PBEsol gives diffusion of H along the Σ11 (113)[1-10] symmetric tilt GB in fcc Ag (remark: the same calculation in r2SCAN missed its lab check) an energy of the segregated solute minus that at its most stable site in bulk Ag of -0.09 eV.